[DFT-PBEsol] Ga4AlAs3Sb2 (R3m): formation energy = -0.23 eV per atom